Compound, Space group, Functional, Magnetic moment [μB per atom]
Gd2Ag2In, "P4/mbm, #127", HSEsol, 3.03
MnGe2, I4/mcm, GGA-PBEsol, 0.45